BaCaPd2Al4 [Amm2]; r2SCAN meta-GGA; nearest neighbours (Pd–Al) 2.53 Å; nearest neighbours (Ca–Pd) 3.04 Å; nearest neighbours (Ba–Pd) 3.06 Å
Cd4TeSe3 [P-43m]; r2SCAN+rVV10; shear modulus 14.0 GPa; Young's modulus 38.6 GPa; Poisson ratio 0.37; density 5.66 g/cm³; hydrostatic bulk modulus 50.8 GPa; universal anisotropy index 1.2
Fr2ZnFe(CN)6 [Fm-3m]; r2SCAN shifted to the HSE06 gap; onset of direct absorption at 10 per μm 6.24 eV; direct absorption at 589 nm 0.00 per μm; efficiency of an ideal solar cell 0.5 μm thick by direct absorption 0.0 %
tetragonal Ba₁₁Os₄O₂₄ [I4₁/a, no. 88]; r2SCAN meta-GGA; nearest neighbours (Os–O) 1.85 Å; nearest neighbours (Ba–O) 2.53 Å